First-principles data

SnGeSi5C [I-4] | DFT (LDA) (remark: doubtful: it includes the strain energy of another functional's geometry) | formation energy referenced to the I-4 phases of Ge2Si5C and Sn2Si5C: -16.86 meV per atom